Within r²SCAN, MnFeOTe (P2₁/m) (at a temperature of 300 K) (remark: metallic, and in good metals electrons carry most of the heat; the lattice part leaves out scattering by electrons, so may be too high) is found to have a lattice thermal conductivity within one 100 nm grain (a) of 1.3 W/(m K), a lattice thermal conductivity within one 100 nm grain (b) of 3.7 W/(m K) and a lattice thermal conductivity within one 100 nm grain (c) of 1.1 W/(m K).
LaSnSbO₆ (P312) was studied in r²SCAN, where its band edge's slope at 300 K (conduction edge at a fixed lattice) equals -0.38 meV/K, its band edge's zero point shift (conduction edge at a fixed lattice) equals -202 meV and its band edge's shift at 300 K (conduction edge at a fixed lattice) equals -265 meV.